First-principles data

Q: What does PBEsol ΔSCF on r²SCAN+rVV10 geometries give for a Cl atom (bonded to Hf; accepting an H bond from O; one of 3 alike) of intact adsorbed HfCl4 on a-Ta2O5 with OH coverage of 4.7 nm⁻² (adsorbed at an areal density of 0.79/nm²) (remark: its lab check passed, but had no case like this; one small patch, and a learned potential made the glass; the surface is metastable, as it has a lower form)?
A: The EB(Cl 2p3/2) (adsorbate-free surface E_vac = 0, calibrated to one experimental line) is 203.09 eV.

Q: What does PBEsol ΔSCF on r²SCAN+rVV10 geometries give for a Cl atom (in Cl5Si2; bonded to Si; one of 4 alike) of the adsorbed product of the step O-H* + Si2Cl6 → O-Si(SiCl3)Cl2* + HCl (SiCl3 = trichlorosilyl) on In2O3(111) (bixbyite, hydroxylated, bridging OH: 3.4 nm⁻²) (adsorbed at an areal density of 0.56/nm²) (remark: its lab check passed, but had no case like this; the product may have lower forms)?
A: The EB(Cl 2p3/2) (adsorbate-free surface E_vac = 0, calibrated to one experimental line) is 204.03 eV.

Task: estimate the RPBE ΔSCF on r²SCAN+rVV10 geometries result for a Cl atom (in Cl3W; bonded to W, and to 3 Ta of the surface; one of 3 alike) of the adsorbed product of the step WCl4* → WCl3* + Cl* (earlier: WCl5 dissociates at its bond to Cl) on Ta(110) (clean surface) (adsorbed at an areal density of 0.81/nm²) (remark: its lab check passed, but had no case like this; the product may have lower forms).
Answer: Cl 2p3/2 binding energy (referenced to the Fermi level, calibrated to one measured line) 200.12 eV

Q: What does PBEsol ΔSCF on r²SCAN+rVV10 geometries give for a Cl atom (in Cl3Si; bonded to Si; one of 3 alike) of reacted SiCl4 (split into Cl3Si (on O) and Cl (on La)) on (0001)-oriented hexagonal La2O3 with a hydroxylated surface carrying 10.0 OH sites per nm² (adsorbed at an areal density of 0.83/nm²) (remark: its lab check passed, but had no case like this; one of several forms of this termination; the surface is metastable, as it has a lower form; other products may be lower; a little less sure, as it converged slowly)?
A: The EB(Cl 2p3/2) (adsorbate-free surface E_vac = 0, calibrated to one experimental line) is 203.78 eV.

Q: What does HSE06 ΔSCF give for an added Cl atom (bonded to 2 Zn at 2.22 to 2.33 Å and 1 In at 2.61 Å; 0.7 Å into the amorphous InGaZnO4 from the interface) at an O vacancy with added 2 Cl (charge 0; 1.9 Å into the amorphous InGaZnO4 from the interface) in a stack of amorphous SiO2 on amorphous InGaZnO4 (model 2) (remark: atoms' shifts narrowly missed their lab check; one small model of the interface; includes a wider rearrangement of the stack)?
A: The Cl 2p3/2 core level to amorphous InGaZnO4 VBM energy separation (calibrated to one measured peak) is 197.58 eV.

Task: estimate the HSE06 ΔSCF on r²SCAN+rVV10 geometries result for a Cl atom (bonded to Ta; Cl-Ta 2.22 Å) of intact adsorbed TaCl5 on bare β-Si3N4(0001) (coverage 0.67 per nm²) (remark: its lab check passed, but had no case like this; the surface is metastable, as it has a lower form; partly dissociated, with a bond stretched by over 18%; less sure, as electrons probably drifted into a level that the hole pulls down).
Answer: EB(Cl 2p3/2) (adsorbate-free surface E_vac = 0, calibrated to one experimental line) 205.59 eV

Task: estimate the r²SCAN ΔSCF on r²SCAN+rVV10 geometries result for a Cl atom (in AlCl2; bonded to Al, and to Zn of the surface) of reacted AlCl3 (split into AlCl2 (on O and Zn) and Cl (on Zn)) on hydroxylated wurtzite ZnO(0001) (5.6 bridging OH/nm²) (adsorbed at an areal density of 0.92/nm²) (remark: its lab check passed, but had no case like this; the slab has an unscreened polarization field; the slab's own field lowers the top's lines by roughly 0.2 eV against the substrate's; other products may be lower).
Answer: EB(Cl 2p3/2) (adsorbate-free surface E_vac = 0, calibrated to one experimental line) 202.80 eV

Q: What does HSE06 ΔSCF on r²SCAN+rVV10 geometries give for a Cl atom (in AlCl2; bonded to Al; one of 2 alike) of the adsorbed product of the step N-H* + AlCl3 → N-AlCl2* + HCl on α-cristobalite SiO2(101) with a surface NH2 density of 4.9 nm⁻² (adsorbed at an areal density of 0.61/nm²) (remark: its lab check passed, but had no case like this; one of several forms of this termination; the surface is metastable, as it has a lower form; the product may have lower forms)?
A: The EB(Cl 2p3/2) (adsorbate-free surface E_vac = 0, calibrated to one experimental line) is 203.35 eV.

Task: estimate the r²SCAN ΔSCF on r²SCAN+rVV10 geometries result for a Cl atom (bonded to 3 Ru of the surface; one of 2 alike) of reacted WCl6 (split into Cl4W (on Ru) and 2 × Cl (on Ru)) on Ru(0001) (clean surface) (adsorbed at an areal density of 0.99/nm²) (remark: its lab check passed, but had no case like this; other products may be lower).
Answer: Cl 2p3/2 binding energy (referenced to the Fermi level, calibrated to one measured line) 198.80 eV

Q: What does PBEsol ΔSCF on r²SCAN+rVV10 geometries give for a Cl atom (bonded to Al) of intact adsorbed AlCl3 on ZrO2(-111) (monoclinic, hydroxylated, bridging OH at 4.5 nm⁻²) (adsorbed at an areal density of 0.75/nm²) (remark: its lab check passed, but had no case like this; a bond of the surface opens)?
A: The EB(Cl 2p3/2) (adsorbate-free surface E_vac = 0, calibrated to one experimental line) is 202.75 eV.

Task: estimate the PBEsol ΔSCF on r²SCAN+rVV10 geometries result for a Cl atom (bonded to W, and to Al of the surface; Cl-W 2.73 Å, Cl-surface Al 2.26 Å; one of 2 alike) of intact adsorbed WCl6 on bare NiAl(110) (coverage 1.08 per nm²) (remark: its lab check passed, but had no case like this; partly dissociated, with a bond stretched by over 18%; may be in another magnetic state; at best metastable, as a reacted form is lower).
Answer: Cl 2p3/2 binding energy (referenced to the Fermi level, calibrated to one measured line) 198.38 eV

Task: estimate the PBEsol ΔSCF on r²SCAN+rVV10 geometries result for a Cl atom (bonded to In of the surface) of reacted SiCl4 (split into Cl3Si (on P) and Cl (on In)) on clean (110) surface of InP (adsorbed at an areal density of 0.68/nm²) (remark: its lab check passed, but had no case like this; other products may be lower).
Answer: EB(Cl 2p3/2) (adsorbate-free surface E_vac = 0, calibrated to one experimental line) 202.59 eV

Q: What does HSE06 ΔSCF on r²SCAN+rVV10 geometries give for a Cl atom (in Cl4Ta; bonded to Ta; accepting an H bond from O) of the adsorbed product of the step O-H* + TaCl5 → O-TaCl4* + HCl on a-HfO2 with OH coverage of 6.7 nm⁻² (adsorbed at an areal density of 0.84/nm²) (remark: its lab check passed, but had no case like this; one small patch, and a learned potential made the glass; the product may have lower forms)?
A: The EB(Cl 2p3/2) (adsorbate-free surface E_vac = 0, calibrated to one experimental line) is 202.77 eV.

Task: estimate the HSE06 ΔSCF on r²SCAN+rVV10 geometries result for a Cl atom (bonded to Si of the surface) of reacted HCl (split into Cl (on Si) and H (on C)) on bare 4H-SiC(11-20) (coverage 0.93 per nm²) (remark: other products may be lower).
Answer: EB(Cl 2p3/2) (adsorbate-free surface E_vac = 0, calibrated to one experimental line) 204.01 eV

Task: estimate the PBEsol ΔSCF on r²SCAN+rVV10 geometries result for a Cl atom (bonded to W) of intact adsorbed WCl5 on Cu(111) (clean surface) (adsorbed at an areal density of 1.14/nm²) (remark: its lab check passed, but had no case like this; may be in another magnetic state; a charge-transfer final state, so the main line may lie higher).
Answer: Cl 2p3/2 binding energy (referenced to the Fermi level, calibrated to one measured line) 197.57 eV

Q: What does HSE06 ΔSCF on r²SCAN+rVV10 geometries give for a Cl atom (in Cl4Si2; bonded to Si; one of 2 alike) of reacted Si2Cl6 (split into Cl4Si2 (on Ga and N) and 2 × Cl (on Ga)) on clean (10-10) surface of GaN (adsorbed at an areal density of 1.01/nm²) (remark: its lab check passed, but had no case like this; other products may be lower)?
A: The EB(Cl 2p3/2) (adsorbate-free surface E_vac = 0, calibrated to one experimental line) is 204.95 eV.

Task: estimate the r²SCAN ΔSCF on HSE06+D3(BJ) geometries result for an added Cl atom (bonded to 1 Hf at 2.38 Å; 1.2 Å into the amorphous HfO2 from the interface) at an O dangling bond (backed by one Hf) with Cl in place of the O (charge 0; 1.2 Å into the amorphous HfO2 from the interface) in a stack of amorphous HfO2 film on a monolayer of WSe2 (remark: atoms' shifts narrowly missed their lab check; one small model of the interface).
Answer: Cl 2p3/2 binding energy referenced to the valence band maximum of monolayer WSe2, single-line calibrated 197.26 eV

Task: estimate the r²SCAN ΔSCF on r²SCAN+rVV10 geometries result for a Cl atom (in ClOW; bonded to W, and to W of the surface) of reacted WOCl4 (split into ClOW (on W) and 3 × Cl (on W)) on W(110) (clean surface) (adsorbed at an areal density of 0.88/nm²) (remark: its lab check passed, but had no case like this; other products may be lower).
Answer: Cl 2p3/2 binding energy (referenced to the Fermi level, calibrated to one measured line) 199.00 eV

Q: What does HSE06 ΔSCF on r²SCAN+rVV10 geometries give for a Cl atom (bonded to Ge of the surface) of reacted BCl3 (split into BCl2HO (with OH from the slab, with no bond to the surface) and Cl (on Ge)) on OH- and H-passivated Ge(100)-2×1 (one of each per dimer, OH lining one side of the row and H the other) (adsorbed at an areal density of 0.78/nm²) (remark: its lab check passed, but had no case like this; other products may be lower)?
A: The EB(Cl 2p3/2) (adsorbate-free surface E_vac = 0, calibrated to one experimental line) is 203.29 eV.

Task: estimate the r²SCAN ΔSCF on r²SCAN+rVV10 geometries result for a Cl atom (bonded to Hf, and to Al of the surface; one of 3 alike) of intact adsorbed HfCl4 on bare, unpassivated (1-102) surface of the α polymorph of Al2O3 (adsorbed at an areal density of 0.82/nm²) (remark: its lab check passed, but had no case like this).
Answer: EB(Cl 2p3/2) (adsorbate-free surface E_vac = 0, calibrated to one experimental line) 204.37 eV

Task: estimate the HSE06 ΔSCF on r²SCAN+rVV10 geometries result for a Cl atom (in C3H7Cl2Si; bonded to Si, and to Cu of the surface) of reacted Si(nPr)Cl3 (split into C3H7Cl2Si (on Cu and O) and Cl (on Cu)) on clean (111) surface of Cu2O (adsorbed at an areal density of 0.81/nm²) (remark: its lab check passed, but had no case like this; another termination may be more stable; the surface is metastable, as it has a lower form; includes a rearrangement of the slab; other products may be lower).
Answer: EB(Cl 2p3/2) (adsorbate-free surface E_vac = 0, calibrated to one experimental line) 205.64 eV

Task: estimate the PBEsol ΔSCF on r²SCAN+rVV10 geometries result for a Cl atom (in Cl4Mo; bonded to Mo) of reacted MoCl5 (split into Cl4Mo (on Ir and O) and Cl (on Ir)) on O-covered Ir(111) (0.25 ML, fcc sites, 2×2) (adsorbed at an areal density of 0.98/nm²) (remark: its lab check passed, but had no case like this; other products may be lower).
Answer: Cl 2p3/2 binding energy (referenced to the Fermi level, calibrated to one measured line) 197.51 eV